Relaxed structures from a DFT study of K on Al's site in Ga3AlAs4 (P-43m)

They can include metastable forms and reference structures, such as a clean host or a free molecule. Learned potentials proposed many of the starting structures, and made any amorphous part.

A periodic cell (Al11As48Ga36K, charge -1, atomic moments summing to 0.6 μB), relaxed in r2SCAN:
96
Lattice="5.6712 11.3425 5.6712 5.6712 5.6712 -11.3425 -5.6712 11.3425 -5.6712" pbc="T T T"
Ga 0.018 14.09 -14.092
As 1.439 15.592 -12.759
Al 0.006 16.994 -11.35
Ga 2.83 19.854 -11.36
Ga 2.719 8.646 -11.347
Al -0.051 11.371 -11.294
Ga 2.843 14.175 -11.337
As 4.283 9.904 -9.926
As 1.426 12.759 -9.918
As -1.413 15.59 -9.924
As 4.266 15.584 -9.916
As 1.419 18.429 -9.938
As 4.236 21.287 -9.941
Ga 0.038 8.488 -8.527
Ga 5.772 8.459 -8.525
Ga 2.857 11.328 -8.514
Ga -0.005 14.158 -8.496
Ga 5.706 14.175 -8.495
Ga 2.844 17.013 -8.515
Ga 0.005 19.842 -8.509
Ga 5.643 19.866 -8.525
Ga 2.823 22.685 -8.497
As 4.28 7.075 -7.106
As 1.436 9.917 -7.094
As 7.08 9.953 -7.079
As -1.417 12.746 -7.082
As 4.262 12.762 -7.092
As 1.425 15.591 -7.104
As 7.139 15.587 -7.063
As 4.269 18.426 -7.093
As 1.415 21.262 -7.082
As 6.987 21.378 -7.113
As 4.217 24.074 -7.032
K 10.593 17.345 -5.957
Al -0.005 5.723 -5.705
Ga 2.852 8.476 -5.689
Al 0.001 11.325 -5.678
Al 5.643 11.322 -5.661
Ga 2.84 14.176 -5.673
Al 0.021 17.012 -5.688
Al 5.697 17.011 -5.68
Ga 2.853 19.845 -5.67
Ga -2.813 14.14 -5.595
Ga 8.531 14.122 -5.582
As 1.424 7.085 -4.258
As -1.424 9.924 -4.264
As 4.236 9.906 -4.253
As -4.239 12.725 -4.283
As 1.415 12.756 -4.265
As -1.39 15.629 -4.261
As 4.264 15.602 -4.266
As 1.422 18.426 -4.286
As 7.143 18.395 -4.262
As 4.279 21.244 -4.251
As 7.035 12.724 -4.244
As 9.873 15.396 -4.056
Ga 0.091 2.932 -2.945
Ga -0.002 8.508 -2.856
Ga -2.851 11.373 -2.867
Ga 2.846 17.027 -2.855
Ga -2.837 5.7 -2.848
Ga 2.845 5.661 -2.831
Ga 2.829 11.338 -2.837
Ga -0.003 14.179 -2.846
Ga 5.664 14.176 -2.83
Ga 8.531 16.918 -2.79
Ga -2.812 17.018 -2.819
Ga 0.099 19.861 -2.793
Ga 2.844 22.591 -2.788
As 1.452 4.246 -1.392
As -1.403 7.09 -1.415
As 4.26 7.09 -1.419
As 1.417 9.915 -1.423
As -1.428 12.762 -1.435
As 4.25 12.753 -1.415
As 1.416 15.615 -1.44
As 7.042 15.592 -1.38
As -1.396 18.446 -1.415
As 4.27 18.447 -1.45
As 1.409 21.299 -1.371
Al -0.052 11.321 -0.054
Ga 2.828 19.874 -0.057
Al 0.006 5.661 -0.006
Ga 2.849 8.508 0.009
Al 5.672 11.342 0.007
Ga 2.828 14.191 -0.029
Ga 8.489 14.177 0.011
Al 0.008 17.023 0
As 1.319 12.781 1.314
As 1.429 7.079 1.413
As 4.282 9.914 1.431
As 7.121 12.719 1.428
As 4.248 15.663 1.354
As 1.431 18.443 1.401
Ga 2.726 11.323 2.694
As 3.682 13.389 3.603

A periodic cell (Al11As48Ga36K, charge -1, atomic moments summing to 0.6 μB), relaxed in r2SCAN:
96
Lattice="5.6712 11.3425 5.6712 5.6712 5.6712 -11.3425 -5.6712 11.3425 -5.6712" pbc="T T T"
Ga 0.032 14.088 -14.077
As 1.447 15.604 -12.757
Ga 2.838 19.865 -11.361
Ga 2.736 8.652 -11.346
Al -0.043 11.373 -11.287
Ga 2.851 14.185 -11.334
Al 0.014 17.006 -11.348
As 4.286 9.921 -9.922
As 1.43 12.771 -9.917
As -1.404 15.601 -9.922
As 4.272 15.597 -9.915
As 1.426 18.441 -9.939
As 4.244 21.294 -9.938
Ga 0.046 8.495 -8.52
Ga 5.772 8.471 -8.53
Ga 2.861 11.344 -8.512
Ga 0.004 14.171 -8.492
Ga 5.711 14.185 -8.496
Ga 2.849 17.025 -8.514
Ga 0.012 19.85 -8.508
Ga 5.653 19.873 -8.522
Ga 2.83 22.69 -8.495
Ga 2.862 5.591 -8.449
As 4.287 7.089 -7.1
As 1.444 9.929 -7.092
As 7.088 9.96 -7.083
As -1.409 12.76 -7.079
As 4.269 12.774 -7.089
As 1.433 15.603 -7.099
As 7.144 15.597 -7.062
As 4.275 18.436 -7.091
As 1.421 21.268 -7.08
As 6.996 21.382 -7.108
As 4.224 24.075 -7.024
K 10.555 17.278 -5.967
Ga 2.827 2.844 -5.655
Al 0 5.731 -5.697
Ga 2.856 8.488 -5.683
Al 0.008 11.337 -5.677
Al 5.649 11.328 -5.664
Ga 2.847 14.186 -5.668
Al 0.023 17.019 -5.685
Al 5.703 17.021 -5.677
Ga 2.858 19.851 -5.666
Ga -2.818 14.147 -5.595
Ga 8.533 14.125 -5.58
As 1.429 7.097 -4.253
As -1.416 9.937 -4.262
As 4.244 9.916 -4.25
As -4.264 12.725 -4.304
As 1.42 12.768 -4.263
As -1.389 15.633 -4.26
As 4.271 15.613 -4.263
As 1.425 18.433 -4.283
As 7.152 18.404 -4.259
As 7.038 12.727 -4.241
As 4.286 21.248 -4.245
As 9.858 15.378 -4.02
Ga 0.105 2.951 -2.941
Ga 0.004 8.523 -2.85
Ga -2.86 11.387 -2.881
Ga 2.852 17.036 -2.853
Ga -2.832 5.708 -2.84
Ga 2.854 5.675 -2.831
Ga 2.835 11.349 -2.838
Ga 0.003 14.19 -2.843
Ga 5.667 14.183 -2.827
Ga -2.806 17.03 -2.82
Ga 0.104 19.875 -2.794
Ga 2.856 22.608 -2.787
As 1.462 4.265 -1.389
As -1.396 7.102 -1.413
As 4.266 7.102 -1.416
As 1.424 9.929 -1.422
As -1.431 12.77 -1.444
As 4.255 12.76 -1.411
As 1.42 15.627 -1.437
As 7.044 15.599 -1.373
As -1.388 18.457 -1.412
As 4.277 18.453 -1.447
As 1.425 21.305 -1.372
Al -0.052 11.334 -0.058
Ga 2.841 19.881 -0.052
Al 0.011 5.674 -0.003
Ga 2.855 8.521 0.01
Al 5.679 11.351 0.009
Ga 2.833 14.203 -0.027
Al 0.014 17.033 0.005
As 1.323 12.791 1.31
As 1.436 7.092 1.413
As 4.284 9.929 1.434
As 7.126 12.731 1.43
As 4.251 15.673 1.359
As 1.441 18.451 1.405
Ga 2.729 11.344 2.697
As 3.707 13.399 3.612

A periodic cell (Al5As24Ga18K, charge -1, atomic moments summing to 0.6 μB), relaxed in r2SCAN with forces of up to 0.21 eV/Å left:
48
Lattice="-5.6712 -5.6712 5.6712 -5.6712 5.6712 5.6712 -5.6712 0 -11.3425" pbc="T T T"
As -7.104 1.349 -7.171
Ga -8.569 2.788 -5.792
Ga -8.398 -2.754 -5.723
Al -5.634 0.048 -5.74
K -11.115 -5.1 -5.102
As -7.001 -1.335 -4.273
As -9.943 1.385 -4.278
As -9.27 -3.672 -3.618
Ga -8.509 0.014 -2.862
Ga -2.884 -0.023 -2.911
Ga -11.446 2.75 -2.869
Ga -5.682 2.816 -2.869
Ga -5.661 -2.813 -2.817
Ga -11.364 -2.711 -2.709
As -4.247 -1.435 -1.415
As -12.795 1.325 -1.399
As -7.088 1.409 -1.443
As -9.976 4.189 -1.446
As -9.92 -1.308 -1.322
Ga -8.485 -2.811 0.007
Al -5.659 0.006 -0.034
Ga -8.528 2.797 -0.023
Al -11.373 0.037 0.091
As -9.933 -4.239 1.354
As -12.791 -1.481 1.371
As -7.07 -1.385 1.38
As -4.247 1.378 1.39
As -7.121 4.189 1.399
As -9.934 1.425 1.454
Ga -5.757 -2.888 2.801
Ga -2.867 -0.154 2.766
Ga -8.515 -0.039 2.83
Ga -5.65 2.791 2.828
Ga -14.095 -0.113 2.923
As -7.188 -4.288 4.105
As -9.969 -1.425 4.234
As -7.108 1.37 4.234
As -4.316 -1.476 4.261
As -12.707 1.411 4.312
As -4.346 4.222 4.274
Ga -8.524 -2.908 5.557
Al -11.347 -0.057 5.719
Al -5.697 -0.032 5.669
Ga -8.566 2.724 5.681
As -7.099 -1.479 7.044
As -9.958 1.333 7.117
As -7.179 4.081 7.065
Ga -8.563 -0.148 8.528

A periodic cell (Al11As48Ga36K, charge -1, atomic moments summing to 0.6 μB), relaxed in r2SCAN:
96
Lattice="5.6712 11.3425 5.6712 5.6712 5.6712 -11.3425 -5.6712 11.3425 -5.6712" pbc="T T T"
K 0.275 17.483 -16.383
As 1.388 15.588 -12.79
Ga 2.833 14.18 -11.366
Al 0.006 17.018 -11.352
Al 0.005 11.347 -11.332
Al 5.708 17 -11.302
Ga 2.852 19.874 -11.31
Al 5.674 22.705 -11.337
As 4.251 9.898 -9.959
As 1.429 12.768 -9.931
As -1.416 15.599 -9.938
As 4.248 15.591 -9.934
As 1.418 18.437 -9.934
As 7.076 18.443 -9.931
As 4.262 21.296 -9.906
Ga 2.843 11.322 -8.523
Ga 0.001 14.174 -8.513
Ga 5.667 14.175 -8.502
Ga 2.851 17.021 -8.515
Ga 5.68 19.859 -8.5
Ga 2.826 22.693 -8.484
Ga 8.486 22.699 -8.523
Ga 5.584 25.492 -8.53
Ga 5.673 8.65 -8.371
As 4.254 7.063 -7.125
As 1.41 9.927 -7.103
As -1.417 12.742 -7.109
As 4.241 12.757 -7.093
As 1.428 15.602 -7.108
As 7.083 15.592 -7.105
As 4.267 18.432 -7.09
As 1.413 21.264 -7.083
As 7.071 21.307 -7.092
As 7.109 10.049 -6.979
As 4.243 24.085 -7.042
Ga 8.506 19.807 -5.781
Al -0.015 5.687 -5.657
Ga 2.829 8.488 -5.698
Al 0.003 11.346 -5.67
Ga 8.439 14.121 -5.658
Ga 2.835 14.183 -5.674
Ga -2.705 14.301 -5.727
Al 5.682 17.002 -5.676
Al 0.075 17.076 -5.698
Ga 2.867 19.865 -5.672
Al 5.614 11.38 -5.598
As 1.421 7.092 -4.254
As -1.422 9.912 -4.282
As 1.415 12.767 -4.257
As 4.255 15.599 -4.255
As -1.321 15.704 -4.252
As 7.109 18.42 -4.281
As 1.448 18.461 -4.264
As 4.29 21.273 -4.263
As 4.217 9.906 -4.249
As 7.029 12.749 -4.206
As 9.787 15.46 -4.231
As -3.596 13.39 -3.648
Ga 8.472 16.917 -2.858
Ga 5.688 19.825 -2.864
Ga 2.836 5.657 -2.837
Ga -0.002 8.506 -2.84
Ga 5.67 8.509 -2.838
Ga 2.824 11.344 -2.823
Ga 0.03 14.204 -2.827
Ga 5.656 14.194 -2.797
Ga 2.853 17.03 -2.841
Ga 0.049 19.883 -2.82
Ga 2.807 22.603 -2.83
Ga -2.714 11.301 -2.734
As 1.39 4.239 -1.443
As -1.414 7.082 -1.424
As 4.256 7.089 -1.426
As 1.414 9.921 -1.413
As 4.244 12.756 -1.401
As 1.431 15.625 -1.413
As 7.055 15.603 -1.363
As 4.284 18.431 -1.425
As -1.402 18.459 -1.411
As 1.378 21.301 -1.408
As -1.334 12.785 -1.338
Ga 2.799 19.864 -0.093
Al 0.008 5.662 0
Ga 2.85 8.506 0.004
Al 5.669 11.336 0.013
Ga 2.831 14.185 0.009
Ga 8.484 14.162 0.015
As 1.414 7.091 1.41
As 4.25 9.924 1.419
As 7.082 12.748 1.43
As 4.237 15.634 1.399
As 1.413 18.462 1.403
Ga 2.861 5.719 2.85
Ga 2.826 11.365 2.819
Ga 5.589 14.148 2.805
As 4.218 12.744 4.178

A periodic cell (Al5As24Ga18K, charge +1, atomic moments summing to 1.6 μB), relaxed in r2SCAN with forces of up to 0.10 eV/Å left:
48
Lattice="-5.6712 -5.6712 5.6712 -5.6712 5.6712 5.6712 -5.6712 0 -11.3425" pbc="T T T"
As -7.025 1.386 -7.109
Ga -8.453 -2.694 -5.717
Ga -8.434 2.777 -5.684
Al -5.613 0.028 -5.645
K -10.992 5.095 -5.172
As -9.948 1.46 -4.253
As -7.061 -1.338 -4.238
As -9.663 -3.876 -3.986
Ga -5.678 -2.804 -2.836
Ga -11.4 -2.697 -2.779
Ga -8.515 0.049 -2.827
Ga -2.791 0.096 -2.787
Ga -5.675 2.843 -2.816
Ga -11.362 2.754 -2.716
As -4.268 -1.367 -1.453
As -7.065 -4.207 -1.377
As -9.917 -1.349 -1.375
As -7.093 1.438 -1.405
As -9.939 4.274 -1.423
As -12.793 1.366 -1.324
Ga -8.505 -2.797 0.021
Al -5.694 -0.016 -0.015
Ga -8.526 2.845 -0.007
Al -11.343 -0.005 0.078
As -4.258 1.42 1.337
As -9.912 -4.209 1.43
As -12.78 -1.419 1.435
As -7.099 -1.384 1.432
As -9.943 1.454 1.429
As -7.152 4.286 1.41
As -1.907 -1.82 1.823
Ga -5.757 2.784 2.716
Ga -8.53 0.021 2.83
Ga -5.764 -2.84 2.884
Ga -14.128 0.03 2.892
Ga -2.946 0.089 2.888
As -9.933 -1.395 4.248
As -6.997 -4.31 4.349
As -4.329 -1.381 4.277
As -7.11 1.442 4.251
Ga -8.476 -2.848 5.585
Ga -8.649 2.78 5.594
Al -11.373 -0.035 5.674
Al -5.695 0.048 5.686
As -7.106 -1.386 7.041
As -10.031 1.417 7.097
Ga -8.481 0.092 8.423
As -9.62 -1.729 9.528

A periodic cell (Al5As24Ga18K, charge +2), relaxed in HSE06:
48
Lattice="-5.6712 -5.6712 5.6712 -5.6712 5.6712 5.6712 -5.6712 0 -11.3425" pbc="T T T"
Ga -8.628 -0.095 -8.263
As -7.038 1.376 -7.141
As -10.048 4.302 -6.919
Ga -8.468 2.866 -5.814
Ga -8.509 -2.741 -5.663
Al -5.617 0.006 -5.726
As -9.757 1.325 -4.362
As -6.97 -1.422 -4.288
As -9.725 -4.101 -4.097
As -13.075 3.42 -3.448
Ga -11.38 -2.785 -2.858
Ga -2.843 -0.086 -2.918
Ga -8.383 -0.034 -2.879
Ga -10.811 2.897 -2.945
As -12.989 1.598 -1.669
As -7.06 -4.189 -1.456
As -9.899 -1.372 -1.491
As -7.01 1.451 -1.511
As -9.733 4.298 -1.366
As -4.153 -1.44 -1.34
Al -5.626 0.049 -0.066
Al -11.264 0.122 -0.13
Ga -8.504 -2.803 -0.042
Ga -8.388 2.781 0.005
K -0.895 0.028 0.515
As -12.704 -1.352 1.242
As -9.895 -4.258 1.35
As -7.089 -1.331 1.313
As -4.189 1.334 1.447
As -9.885 1.437 1.374
As -7.019 4.185 1.428
Ga -11.3 -2.783 2.715
Ga -5.659 -2.74 2.705
Ga -14.027 -0.024 2.8
Ga -8.496 -0.005 2.811
Ga -11.242 2.845 2.838
Ga -5.556 2.841 2.902
As -7.385 -3.924 3.894
As -9.972 -1.374 4.212
As -7.08 1.416 4.227
As -4.441 -1.437 4.391
Al -11.45 -0.031 5.617
Ga -8.599 -2.767 5.686
Al -5.789 0.045 5.748
Ga -8.561 2.601 5.74
As -7.177 -1.394 7.125
As -10.079 1.296 7.083
Ga -8.72 -0.119 8.539

A periodic cell (Al5As24Ga18K, charge +1, net moment 3 μB), relaxed in HSE06:
48
Lattice="-5.6712 -5.6712 5.6712 -5.6712 5.6712 5.6712 -5.6712 0 -11.3425" pbc="T T T"
K -6.198 0.478 -10.811
As -7.091 1.391 -7.132
Ga -8.559 2.867 -5.78
Ga -8.376 -2.786 -5.747
Al -5.649 0.013 -5.737
As -7.013 -1.381 -4.281
As -9.877 1.383 -4.31
As -9.508 -3.934 -3.931
Ga -2.893 -0.096 -2.97
Ga -8.479 -0.013 -2.874
Ga -5.659 2.812 -2.877
Ga -11.34 -2.763 -2.769
Ga -14.238 -0.12 -2.763
Ga -11.245 2.693 -2.788
As -7.073 1.411 -1.466
As -9.898 -1.364 -1.39
As -4.246 -1.43 -1.431
As -12.746 1.32 -1.412
As -9.907 4.225 -1.432
Al -5.659 0.023 -0.056
Ga -8.483 -2.831 -0.033
Ga -8.485 2.798 -0.025
Al -11.329 -0.01 0.055
As -9.93 -4.249 1.337
As -7.069 -1.381 1.346
As -12.749 -1.483 1.367
As -9.901 1.414 1.413
As -4.246 1.392 1.392
As -7.057 4.188 1.393
Ga -5.598 -2.792 2.707
Ga -8.481 -0.009 2.809
Ga -11.318 2.826 2.811
Ga -14.062 -0.099 2.876
Ga -2.933 -0.036 2.899
Ga -5.583 2.868 2.873
As -7.411 -3.946 3.829
As -9.967 -1.38 4.205
As -7.044 1.387 4.206
As -4.315 -1.456 4.31
As -12.717 1.422 4.261
As -4.392 4.344 4.376
Ga -8.565 2.694 5.575
Ga -8.588 -2.769 5.652
Al -11.371 -0.023 5.674
Al -5.71 -0.006 5.702
As -7.104 -1.439 7.09
As -9.921 1.316 7.089
As -7.432 3.789 7.424

A periodic cell (Al5As24Ga18K, net moment 2 μB), relaxed in HSE06 with forces of up to 0.12 eV/Å left:
48
Lattice="-5.6712 -5.6712 5.6712 -5.6712 5.6712 5.6712 -5.6712 0 -11.3425" pbc="T T T"
Ga -8.545 0.008 -8.385
As -7.022 1.423 -7.112
As -9.929 -1.428 -6.988
As -9.956 4.292 -6.989
Al -5.663 -0.024 -5.719
Ga -8.486 2.852 -5.742
Ga -8.487 -2.886 -5.577
Al -11.358 0.005 -5.627
As -9.944 -4.317 -4.308
As -7.028 -1.413 -4.255
As -9.855 1.395 -4.279
As -12.719 -1.427 -4.219
As -13.107 3.74 -3.753
Ga -2.878 -0.022 -2.972
Ga -11.211 -2.864 -2.866
Ga -14.174 -0.105 -2.752
Ga -8.464 -0.02 -2.845
Ga -11.184 2.691 -2.707
As -7.057 1.438 -1.454
As -7.071 -4.227 -1.42
As -9.916 -1.375 -1.406
As -4.183 -1.416 -1.408
As -12.756 1.359 -1.351
As -9.849 4.263 -1.414
Al -5.638 0.033 -0.073
Ga -8.486 -2.798 -0.035
K -0.914 0.025 0.006
Ga -8.466 2.828 0.004
Al -11.328 -0.024 0.054
As -9.952 -4.229 1.33
As -7.052 -1.346 1.35
As -12.767 -1.426 1.419
As -9.892 1.42 1.418
As -4.202 1.37 1.375
As -7.029 4.209 1.431
Ga -5.538 -2.721 2.729
Ga -11.331 -2.815 2.803
Ga -8.466 0.021 2.832
Ga -14.173 0.065 2.792
Ga -11.295 2.836 2.837
Ga -5.507 2.857 2.865
As -7.482 -3.741 3.745
As -9.971 -1.341 4.235
As -7.012 1.421 4.224
Ga -8.567 -2.702 5.699
Al -11.399 0.018 5.675
Ga -8.532 2.691 5.659
As -9.929 1.314 7.121

A periodic cell (Al5As24Ga18K, charge -2), relaxed in HSE06 with forces of up to 0.13 eV/Å left:
48
Lattice="-5.6712 -5.6712 5.6712 -5.6712 5.6712 5.6712 -5.6712 0 -11.3425" pbc="T T T"
As -7.11 1.339 -7.184
Al -5.621 0.048 -5.765
Ga -8.561 2.777 -5.811
Ga -8.462 -2.762 -5.701
K -10.908 -5.118 -5.2
As -7.005 -1.315 -4.316
As -9.956 1.41 -4.284
As -9.187 -3.522 -3.512
Ga -8.542 -0.019 -2.877
Ga -2.88 0.008 -2.898
Ga -11.482 2.767 -2.875
Ga -5.703 2.826 -2.885
Ga -11.378 -2.766 -2.792
Ga -5.722 -2.813 -2.819
As -7.12 1.409 -1.464
As -9.975 4.182 -1.475
As -4.252 -1.44 -1.437
As -12.823 1.337 -1.396
As -9.986 -1.313 -1.342
Al -5.672 0.004 -0.07
Ga -8.502 -2.803 -0.048
Ga -8.541 2.813 -0.026
Al -11.394 0.047 0.085
As -9.932 -4.228 1.34
As -4.248 1.36 1.348
As -12.822 -1.474 1.365
As -7.089 -1.373 1.355
As -7.123 4.192 1.417
As -9.952 1.439 1.46
Ga -5.779 -2.878 2.792
Ga -2.866 -0.15 2.75
Ga -8.525 -0.024 2.83
Ga -5.642 2.768 2.798
Ga -14.139 -0.049 2.885
As -7.158 -4.301 4.148
As -4.327 -1.457 4.229
As -9.987 -1.416 4.235
As -7.111 1.396 4.236
As -4.342 4.188 4.234
As -12.701 1.367 4.332
Ga -8.525 -2.896 5.542
Al -11.338 -0.047 5.742
Al -5.692 -0.022 5.65
Ga -8.551 2.768 5.699
As -7.109 -1.46 7.01
As -7.125 4.165 7.02
As -9.945 1.345 7.131
Ga -8.554 -0.156 8.516

A periodic cell (Al5As24Ga18K, charge -1, net moment 1 μB), relaxed in HSE06:
48
Lattice="-5.6712 -5.6712 5.6712 -5.6712 5.6712 5.6712 -5.6712 0 -11.3425" pbc="T T T"
As -7.113 1.331 -7.169
Ga -8.567 2.777 -5.803
Ga -8.406 -2.731 -5.737
Al -5.635 0.035 -5.748
K -10.965 -5.206 -5.257
As -7.016 -1.334 -4.276
As -9.961 1.406 -4.286
As -9.323 -3.657 -3.645
Ga -8.537 0.016 -2.874
Ga -2.878 0 -2.898
Ga -11.474 2.767 -2.878
Ga -5.702 2.829 -2.877
Ga -5.67 -2.821 -2.835
Ga -11.416 -2.728 -2.74
As -7.11 1.412 -1.459
As -9.982 4.194 -1.468
As -4.247 -1.442 -1.436
As -9.947 -1.329 -1.354
As -12.813 1.323 -1.405
Al -5.673 -0.007 -0.072
Ga -8.509 -2.807 -0.002
Ga -8.537 2.813 -0.034
Al -11.384 0.028 0.07
As -4.256 1.355 1.345
As -9.95 -4.24 1.353
As -12.816 -1.469 1.361
As -7.087 -1.372 1.363
As -9.941 1.422 1.431
As -7.13 4.198 1.4
Ga -5.772 -2.876 2.79
Ga -2.879 -0.144 2.754
Ga -8.525 -0.026 2.827
Ga -5.659 2.757 2.776
Ga -14.093 -0.078 2.927
As -7.189 -4.264 4.13
As -4.328 -1.46 4.244
As -9.993 -1.406 4.227
As -7.114 1.386 4.228
As -4.319 4.155 4.19
As -12.716 1.423 4.312
Ga -8.546 -2.885 5.55
Al -11.364 -0.043 5.715
Al -5.699 -0.02 5.651
Ga -8.56 2.749 5.687
As -7.11 -1.461 7.015
As -7.165 4.132 7.047
As -9.97 1.346 7.11
Ga -8.567 -0.141 8.497

A periodic cell (Al5As24Ga18K, charge +4), relaxed in HSE06:
48
Lattice="-5.6712 -5.6712 5.6712 -5.6712 5.6712 5.6712 -5.6712 0 -11.3425" pbc="T T T"
Ga -8.554 -0.159 -8.219
As -6.958 1.343 -7.025
As -9.988 4.293 -6.925
Ga -8.455 2.849 -5.781
Ga -8.498 -2.741 -5.719
Al -5.481 0.007 -5.55
As -6.974 -1.421 -4.27
As -9.771 1.333 -4.346
As -9.582 -4.025 -3.96
As -13.035 3.485 -3.509
Ga -8.382 -0.02 -2.889
Ga -10.813 2.898 -2.896
Ga -11.406 -2.814 -2.842
Ga -2.7 -0.543 -2.769
As -12.99 1.582 -1.73
As -7.16 -4.131 -1.465
As -9.923 -1.337 -1.515
As -6.979 1.451 -1.539
As -4.245 -1.575 -1.272
As -9.714 4.294 -1.299
Al -11.307 0.184 -0.191
Ga -8.482 -2.65 -0.051
Al -5.573 0.103 -0.07
Ga -8.385 2.701 -0.015
K -0.879 0.273 0.336
As -12.685 -1.333 1.202
As -7.063 -1.217 1.297
As -9.911 1.425 1.356
As -6.929 4.05 1.359
As -4.104 1.296 1.472
As -9.655 -4.021 1.623
Ga -5.785 -2.756 2.657
Ga -11.346 -2.656 2.779
Ga -14.036 -0.124 2.799
Ga -8.509 0.042 2.812
Ga -11.287 2.8 2.815
Ga -5.502 2.779 2.929
As -7.853 -3.955 3.488
As -10.035 -1.238 4.235
As -7.077 1.421 4.241
As -4.504 -1.487 4.37
Ga -8.738 -2.758 5.593
Al -11.52 0.036 5.637
Al -5.777 0.042 5.741
Ga -8.561 2.555 5.789
As -7.166 -1.482 7.023
As -10.115 1.285 7.127
Ga -8.693 -0.173 8.482

A periodic cell (Al5As24Ga18K, charge +3, net moment 1 μB), relaxed in HSE06:
48
Lattice="-5.6712 -5.6712 5.6712 -5.6712 5.6712 5.6712 -5.6712 0 -11.3425" pbc="T T T"
Ga -8.544 -0.143 -8.212
As -6.95 1.361 -7.025
As -10.017 4.318 -6.884
Ga -8.456 2.861 -5.787
Ga -8.514 -2.76 -5.704
Al -5.492 -0.011 -5.566
As -6.972 -1.442 -4.274
As -9.759 1.336 -4.347
As -9.735 -4.134 -4.133
As -13.026 3.483 -3.498
Ga -11.382 -2.83 -2.873
Ga -8.382 -0.034 -2.892
Ga -10.806 2.893 -2.888
Ga -2.701 -0.529 -2.782
As -12.974 1.593 -1.722
As -9.939 -1.348 -1.528
As -6.978 1.445 -1.545
As -7.125 -4.174 -1.421
As -4.235 -1.568 -1.269
As -9.695 4.31 -1.319
Al -11.289 0.155 -0.162
Ga -8.473 -2.653 -0.074
Al -5.568 0.11 -0.067
Ga -8.381 2.717 -0.024
K -0.985 0.195 0.284
As -12.722 -1.308 1.227
As -7.061 -1.22 1.288
As -9.899 1.434 1.365
As -6.917 4.048 1.365
As -4.107 1.309 1.475
As -9.661 -4.008 1.618
Ga -5.773 -2.747 2.656
Ga -11.358 -2.639 2.775
Ga -14.048 -0.012 2.804
Ga -8.492 0.046 2.815
Ga -11.295 2.783 2.837
Ga -5.471 2.8 2.948
As -7.853 -3.94 3.48
As -10.03 -1.236 4.237
As -7.057 1.424 4.246
As -4.484 -1.475 4.364
Ga -8.731 -2.748 5.597
Al -11.486 0.048 5.669
Al -5.769 0.029 5.751
Ga -8.552 2.55 5.794
As -7.171 -1.477 7.041
As -10.085 1.284 7.158
Ga -8.685 -0.185 8.515

A periodic cell (Al5As24Ga18K), relaxed in HSE06:
48
Lattice="-5.6712 -5.6712 5.6712 -5.6712 5.6712 5.6712 -5.6712 0 -11.3425" pbc="T T T"
Ga -8.525 -0.004 -8.396
As -7.026 1.425 -7.101
As -9.926 -1.43 -6.99
As -9.962 4.304 -6.99
Al -5.674 -0.032 -5.71
Ga -8.493 2.858 -5.734
Ga -8.497 -2.894 -5.572
Al -11.358 0.008 -5.625
As -9.967 -4.34 -4.322
As -9.864 1.395 -4.275
As -12.716 -1.431 -4.218
As -7.038 -1.423 -4.245
As -13.066 3.78 -3.787
Ga -2.866 -0.021 -2.972
Ga -11.208 -2.874 -2.868
Ga -14.174 -0.1 -2.754
Ga -8.465 -0.013 -2.843
Ga -11.198 2.699 -2.708
As -7.083 -4.228 -1.429
As -9.909 -1.383 -1.412
As -4.18 -1.412 -1.407
As -7.051 1.427 -1.44
As -9.859 4.263 -1.406
As -12.76 1.353 -1.339
Al -5.621 0.037 -0.052
Ga -8.487 -2.805 -0.032
K -1.016 0.032 -0.03
Ga -8.466 2.826 0.002
Al -11.324 -0.033 0.053
As -9.949 -4.233 1.341
As -12.762 -1.43 1.429
As -7.052 -1.356 1.352
As -9.891 1.42 1.418
As -4.183 1.387 1.385
As -7.025 4.21 1.423
Ga -5.528 -2.74 2.738
Ga -11.328 -2.816 2.816
Ga -8.461 0.024 2.83
Ga -14.183 0.059 2.787
Ga -11.295 2.835 2.842
Ga -5.509 2.861 2.867
As -7.474 -3.743 3.734
As -9.961 -1.332 4.237
As -7.012 1.422 4.227
Ga -8.555 -2.697 5.684
Al -11.402 0.025 5.667
Ga -8.512 2.71 5.664
As -9.911 1.325 7.106

A periodic cell (Al5As24Ga18K, charge +2, net moment 2 μB), relaxed in DD-RSH-CAM:
48
Lattice="-5.6712 -5.6712 5.6712 -5.6712 5.6712 5.6712 -5.6712 0 -11.3425" pbc="T T T"
Ga -8.601 -0.093 -8.252
As -7.022 1.385 -7.135
As -9.987 4.336 -6.898
Ga -8.437 2.864 -5.777
Al -5.633 -0.004 -5.717
Ga -8.534 -2.78 -5.632
As -9.754 1.325 -4.354
As -9.845 -4.272 -4.266
As -6.978 -1.439 -4.283
As -13.071 3.437 -3.441
Ga -11.332 -2.852 -2.914
Ga -2.851 -0.056 -2.914
Ga -8.378 -0.039 -2.866
Ga -10.805 2.892 -2.912
As -12.954 1.612 -1.659
As -9.911 -1.386 -1.51
As -7.004 1.459 -1.498
As -7.074 -4.19 -1.447
As -4.143 -1.432 -1.324
As -9.726 4.319 -1.347
Al -11.264 0.116 -0.145
Al -5.621 0.059 -0.058
Ga -8.513 -2.792 -0.039
Ga -8.387 2.792 0.019
K -1.05 -0.13 0.322
As -12.695 -1.328 1.255
As -7.085 -1.32 1.317
As -9.913 -4.253 1.35
As -9.893 1.436 1.373
As -4.181 1.336 1.458
As -7.013 4.2 1.45
Ga -11.3 -2.767 2.726
Ga -5.636 -2.711 2.717
Ga -14.065 0.015 2.776
Ga -8.495 0.008 2.817
Ga -11.244 2.845 2.854
Ga -5.544 2.867 2.918
As -7.396 -3.869 3.884
As -9.969 -1.361 4.227
As -7.068 1.438 4.23
As -4.425 -1.425 4.41
Al -11.456 -0.027 5.62
Ga -8.594 -2.747 5.709
Al -5.779 0.058 5.744
Ga -8.569 2.591 5.76
As -7.138 -1.395 7.126
As -10.085 1.287 7.103
Ga -8.667 -0.098 8.536
